CaIr2P2 (P3_221, trigonal), temperature: 600, carriers: electrons, doping: 19 by r²SCAN -> best-to-worst-axis S²σ ratio at 600 K from AMSET, at the electron concentration that maximizes the best-axis S²σ 1.7, peak n-type ZT at 600 K with an assumed lattice thermal conductivity 1.68, electron deformation potential 2.0 eV, electronic contribution to the dielectric constant as entered in AMSET 28.3
Ca3(BO3)P (P6_3/mmc, hexagonal), temperature: 600, carriers: electrons, doping: 19 by r²SCAN -> best-to-worst-axis S²σ ratio at 600 K from AMSET, at the electron concentration that maximizes the best-axis S²σ 3.7, peak n-type ZT at 600 K with an assumed lattice thermal conductivity 0.28, electron deformation potential 2.7 eV, electronic contribution to the dielectric constant as entered in AMSET 4.6, static dielectric constant used in AMSET 13.3, effective POP energy 47 meV
Zn3BeS4 (R3m), temperature: 600, carriers: electrons, doping: 19 by r²SCAN -> best-to-worst-axis S²σ ratio at 600 K from AMSET, at the electron concentration that maximizes the best-axis S²σ 1.1, peak n-type ZT at 600 K with an assumed lattice thermal conductivity 0.32, electron deformation potential 6.8 eV, electronic contribution to the dielectric constant as entered in AMSET 5.3